the reaction Ta(N(CH3)2)N* → TaN* + N(CH3)2* on N-terminated ε-TaN(10-11) by rev-vdW-DF2 -> Ta-N distance in the transition state (breaking bond) 3.11 Å, magnitude of the transition state's imaginary frequency (rigid slab) 100 cm-1, net Bader charge on the adsorbate in the transition state -0.99 e, zero-point correction to the forward barrier -0.02 eV